DFT results

formula  case  functional  bond length from Ga to the ligand's carbonyl O [Å]  minimum Ga–O(H2O) bond distance [Å]  longest Ga–water bond distance [Å]
[Ga(CH4N2O)(H2O)5]3+ in water  octahedral, singlet, ligand bound by 1 carbonyl O; ligand, in any protonation state: urea  B3LYP-D4/C-PCM with no outer waters  1.920  2.000  2.024